Compound & Space group & Theory & Average volume per atom [Å^3/atom] \\
\hline
TaHfLuN$_4$ & Pnma & DFT-r2SCAN & 12 \\